Compound  Space group  Case  Method  Remark  Result
aluminium nitride  -  Pt_Al defect, net spin 2 μB at charge +1 and 3 μB at charge 0  HISS  such values missed their lab check  emission FWHM at 0 K for electron capture in charge state +1 0.49 eV; luminescence band width at 0 K for capture of a hole by the defect with charge 0 0.44 eV
gallium mononitride  -  Va_Ga-Al_Ga associate, net spin 2 μB at charge -1 and 1 μB at charge -2  HSE  such values missed their lab check  luminescence band width at 0 K for capture of a hole by the defect with charge -2 0.34 eV
diamond cubic Si  Fd-3m  interstitial F next to interstitial O, net spin 1 μB at charge 0 and 0 μB at charge -1, in a metastable form at charge -1  DD-r2SCAN  one charge is never the lowest (negative U); one charge would lose its carrier to a band; such values missed their lab check  luminescence band width at 0 K for capture of a hole by the defect with charge -1 0.15 eV
cubic diamond (carbon)  -  Va_C-Va_C associate, net spin 1 μB at charge -1 and 0 μB at charge -2  r²SCAN  the spin is unsure; may be a broken-symmetry spin state; such values missed their lab check  emission FWHM at 0 K for electron capture in charge state -1 0.17 eV; luminescence band width at 0 K for capture of a hole by the defect with charge -2 0.17 eV
4H-carborundum  -  Mg_Si-B_C associate, on the quasi-cubic site of C and the quasi-cubic site of Si, net spin 1 μB at charge -2 and 0 μB at charge -3  HSE  the pair isn't bound at some charges; such values missed their lab check  luminescence band width at 0 K for capture of a hole by the defect with charge -3 0.40 eV
monoclinic hafnium(IV) oxide  -  Va_O-Ti_Hf associate, on the O site with 3 Hf neighbours at a mean 2.08 Å, net spin 0 μB at charge +2 and 1 μB at charge +1  DD-r2SCAN  such values missed their lab check  emission FWHM at 0 K for electron capture in charge state +2 0.58 eV
corundum (aluminum(III) oxide)  -  Pt_i defect, net spin 1 μB at charge +3 and 0 μB at charge +2  HSE  the same atoms are lower as another defect; such values missed their lab check  emission FWHM at 0 K for electron capture in charge state +3 0.78 eV; luminescence band width at 0 K for capture of a hole by the defect with charge +2 0.71 eV
beta-Ga2O3  C2/m  S on O's site next to a vacancy of Ga, on the Ga site with 4 O neighbours at a mean 1.84 Å and the O site with 3 Ga neighbours at a mean 1.87 Å, net spin 0 μB at charge +1 and 1 μB at charge 0  HISS  one charge is never the lowest (negative U); the same atoms are lower as another defect; a lower electronic state was found; it has rearranged away from the named sites; the host also self-traps holes; such values missed their lab check  luminescence band width at 0 K for capture of a hole by the defect with charge 0 0.57 eV
ordered Hf0.5Zr0.5O2  Pc  Va_O-Sc_Hf associate, on the O site with 2 Hf + 2 Zr neighbours at a mean 2.19 Å, net spin 1 μB at charge 0 and 0 μB at charge -1, in a metastable form at charge 0  HSE  the host also self-traps holes; such values missed their lab check  luminescence band width at 0 K for capture of a hole by the defect with charge -1 0.49 eV
gallium monophosphide  -  Ag_Ga defect, net spin 2 μB at charge 0 and 1 μB at charge -1  DD-r2SCAN  the spin is unsure; such values missed their lab check  emission FWHM at 0 K for electron capture in charge state 0 0.13 eV; luminescence band width at 0 K for capture of a hole by the defect with charge -1 0.12 eV
gallium monoarsenide  -  Fe_i defect, net spin 4 μB at charge +2 and 3 μB at charge +1, in a metastable form at charge +2  HSE  such values missed their lab check  emission FWHM at 0 K for electron capture in charge state +2 0.11 eV
cubic Y2O3  Ia-3  N on O's site, net spin 2 μB at charge +3 and 1 μB at charge +2  HISS  it has rearranged away from the named sites; one charge is never the lowest (negative U); such values missed their lab check  emission FWHM at 0 K for electron capture in charge state +3 0.59 eV
alpha-quartz SiO2  P3221  C on O's site next to F on O's site, net spin 0 μB at charge +1 and 1 μB at charge 0  HSE  such values missed their lab check  emission FWHM at 0 K for electron capture in charge state +1 0.66 eV
A-type lanthanum sesquioxide  -  Cr_La defect, net spin 2 μB at charge +1 and 3 μB at charge 0  HISS  the host also self-traps holes; such values missed their lab check  luminescence band width at 0 K for capture of a hole by the defect with charge 0 0.62 eV
bixbyite diindium trioxide  Ia-3  Va_In-Ga_In associate, on the In site with 6 O neighbours at a mean 2.19 Å and the In site with 6 O neighbours at a mean 2.19 Å, net spin 1 μB at charge -2 and 0 μB at charge -3, in a metastable form at charge -3  HISS  one charge is never the lowest (negative U); the host also self-traps holes; such values missed their lab check  luminescence band width at 0 K for capture of a hole by the defect with charge -3 0.50 eV
rutile titanium(IV) oxide  -  Mn_Ti defect, net spin 3 μB at charge 0 and 4 μB at charge -1  HISS  depends on the cell's size; such values missed their lab check  emission FWHM at 0 K for electron capture in charge state 0 0.67 eV